According to r2SCAN, the (21-31) surface plane of In3O6V in No. 148 (remark: may be polar) has a specific surface energy of 1.20 J m⁻².

According to r2SCAN, the (111) surface plane of As32Be16Sn15Tc in No. 81 has a specific surface energy of 0.87 J m⁻².

According to r2SCAN, the (001) surface of Ba8In6O17 in C2/m has a specific surface energy of 0.75 J m⁻².

At the r2SCAN level, the (121) surface of Ca2GeO4 in Pnma shows a specific surface energy of 1.10 J m⁻².

According to r2SCAN, the (001) surface plane of HfW2 in No. 139 has a specific surface energy of 2.65 J m⁻².

At the r2SCAN level, the (310) surface of La5B2N6 in C2/m shows a specific surface energy of 1.13 J m⁻².

At the r2SCAN level, the (213) surface plane of Bi2MgO6 in No. 136 shows a specific surface energy of 1.02 J m⁻².

At the r2SCAN level, the (120) surface plane of AsPd5Zn2 in No. 55 shows a specific surface energy of 1.24 J m⁻².